First-principles data

Task: estimate the PBEsol result for Al2BaMoO9Sr2 [#164].
Answer: static k value 28.3